Calculated properties

With HSE06, we obtain for Ca6In2O (Fm-3m) a formation enthalpy of -0.89 eV atom⁻¹. Calculations on FePt3Ni8 (P2/m) (+3% biaxial strain in the (100) plane) with EAM (force field) yield a V/N of 11.7 Å³/atom. Calculations on CrRuFeGa (F-43m) with LAK yield a formation enthalpy of 0.11 eV atom⁻¹. Calculations on MgCd (Pmma) with LDA yield a DOS within ~0.2 eV of E_F of 0.278 states/eV per atom, a Fermi-surface average of v_F of 9.705 10⁵ m/s, a Voigt–Reuss–Hill shear modulus of 30.70 GPa, a Young's modulus (Voigt–Reuss–Hill average) of 79.68 GPa, a polycrystalline Poisson's ratio ν (Hill average) of 0.298 and a longitudinal wave velocity of the polycrystalline aggregate of 4.248 km s⁻¹.